Crystal  Symmetry  Functional  Result
Y4Mo2Ga3C3  C2/c  r2SCAN meta-GGA  field gradient Vzz (Mo) 7.47 ×10²¹ V/m²; field gradient's asymmetry (Mo) 0.75; quadrupole coupling size (Mo) 3.97 MHz; highest NQR line (Mo) 1.09 MHz
Mg2ZnIn  P4/mmm, No. 123  r2SCAN meta-GGA  field gradient Vzz (Mg) 0.13 ×10²¹ V/m²; field gradient's asymmetry (Mg) 0.54; quadrupole coupling size (Mg) 0.617 MHz; highest NQR line (Mg) 0.176 MHz; field gradient Vzz (Zn) -0.66 ×10²¹ V/m²; field gradient's asymmetry (Zn) 0.00